non-crystalline InGaZnO$_{4}$, O atom (bonded to 3 In and 1 Ga; 3.28 Å from the defect) at an O vacancy (charge +2; the missing O was bonded to 2 In, 1 Ga and 1 Zn; nearest metals In at 2.3 Å, In at 2.3 Å, Zn at 2.5 Å, Ga at 2.9 Å and Ga at 3.2 Å) | HSE06 on r2SCAN geometries (remark: such values missed their lab check; a learned potential made the glass) | NQCC C_Q for ¹⁷O: 2.02 MHz
amorphous 10:1:1 indium-gallium-zinc oxide, O atom (bonded to 4 In; to 3 In without the defect; 3.67 Å from the defect) at interstitial H (charge -1; as a hydroxyl; nearest metals In at 2.4 Å, In at 2.5 Å, In at 2.6 Å, In at 2.7 Å and In at 2.9 Å) | LAK on r2SCAN geometries (remark: such values missed their lab check; a learned potential made the glass; the structure isn't a minimum in HSE06; it may ionize in a larger cell; metals trap two of the electrons, and in HSE06 such forms are almost never as stable as charge +1; includes a lasting rearrangement of the glass) | NQCC C_Q for ¹⁷O: -1.92 MHz
amorphous 1:3:2 indium-gallium-zinc oxide, O atom (bonded to 2 Ga and 1 Zn at 1.84 to 1.91 Å), quenched, defect-free, sample ID 3 | HSE06 on r2SCAN geometries (remark: such values missed their lab check; a learned potential made the glass) | NQCC C_Q for ¹⁷O: 5.89 MHz
amorphous 2:1:1 indium-gallium-zinc oxide, O atom (bonded to 3 In and 1 Ga; to 2 In, 1 Ga and 1 Zn without the defect; 3.77 Å from the defect) at an O vacancy holding two H (charge +2; as one H on metal and a hydroxyl; the missing O was bonded to 1 In, 1 Ga and 1 Zn; nearest metals Ga at 1.8 Å, Zn at 2.1 Å, In at 2.1 Å, Ga at 3.0 Å and Zn at 3.6 Å) | LAK on r2SCAN geometries (remark: such values missed their lab check; a learned potential made the glass; includes a lasting rearrangement of the glass) | NQCC C_Q for ¹⁷O: 4.83 MHz
amorphous 4:2:3 indium-gallium-zinc oxide, O atom (bonded to 1 In, 1 Ga and 1 Zn; to 2 In, 1 Ga and 1 Zn without the defect; 3.17 Å from the defect) at an O vacancy (charge +2; the missing O was bonded to 2 In and 1 Zn; nearest metals Zn at 2.0 Å, In at 2.4 Å, In at 2.6 Å, In at 3.1 Å and Zn at 3.1 Å) | LAK on r2SCAN geometries (remark: such values missed their lab check; a learned potential made the glass) | NQCC C_Q for ¹⁷O: 1.25 MHz
amorphous oxide of In and Zn in the atomic ratio 1:1, O atom (bonded to 1 In and 3 Zn; 3.60 Å from the defect) at interstitial H (charge -1; as H on metal; nearest metals Zn at 1.6 Å, In at 2.1 Å, In at 2.3 Å, Zn at 2.6 Å and Zn at 3.1 Å) | r2SCAN (remark: such values missed their lab check; a learned potential made the glass; usually not the lowest form at this charge; includes a lasting rearrangement of the glass) | NQCC C_Q for ¹⁷O: -2.49 MHz | EFG asymmetry parameter η: 0.45
amorphous 2:2:1 indium-gallium-zinc oxide, O atom (bonded to 2 In and 1 Ga at 1.80 to 2.15 Å), quenched, defect-free, sample ID 6 | r2SCAN with semicore states (remark: such values missed their lab check; a learned potential made the glass) | NQCC C_Q for ¹⁷O: 5.27 MHz
amorphous oxide of Ga and Zn in the atomic ratio 1:5, O atom (bonded to 3 Zn; 3.82 Å from the defect) at interstitial H (charge -1; as a hydroxyl; nearest metals Zn at 2.4 Å, Zn at 2.4 Å, Zn at 2.6 Å, Zn at 2.6 Å and Zn at 2.7 Å) | HSE06 on r2SCAN geometries (remark: such values missed their lab check; a learned potential made the glass; metals trap two of the electrons, and in HSE06 such forms are almost never as stable as charge +1; includes a lasting rearrangement of the glass) | NQCC C_Q for ¹⁷O: 4.22 MHz
amorphous In-Ga-Zn oxide (In:Ga:Zn = 3:1:2), O atom (bonded to 1 In and 3 Zn; 3.10 Å from the defect) at an O vacancy (charge +2; the missing O was bonded to 1 In, 1 Ga and 2 Zn; nearest metals Ga at 1.9 Å, In at 2.4 Å, Zn at 2.4 Å, Zn at 2.9 Å and Zn at 3.0 Å) | HSE06 on r2SCAN geometries (remark: such values missed their lab check; a learned potential made the glass; includes a lasting rearrangement of the glass) | NQCC C_Q for ¹⁷O: -3.60 MHz
amorphous oxide of In and Ga in the atomic ratio 1:1, O atom (bonded to 2 In and 2 Ga; to 1 In and 2 Ga without the defect; 3.62 Å from the defect) at an O vacancy (charge +2; the missing O was bonded to 2 In and 1 Ga; nearest metals In at 2.1 Å, Ga at 2.5 Å, In at 2.6 Å, In at 3.2 Å and In at 3.3 Å) | HSE06 on r2SCAN geometries (remark: such values missed their lab check; a learned potential made the glass; includes a lasting rearrangement of the glass; the sign means little, as η is near 1) | NQCC C_Q for ¹⁷O: 2.24 MHz